Simulation summary

We ran PBEsol on PdIr$_3$Co$_6$ (Pm, monoclinic) and found that its mass per unit volume is 14.10 g/cm³, its average nearest-neighbor distance ⟨d$_{NN}$⟩ is 2.501 angstrom, its unit-cell parameter a is 4.532 angstrom, its unit cell dimension b is 2.610 angstrom, its c-axis length is 10.43 angstrom and its β (conventional cell) is 98.36 deg.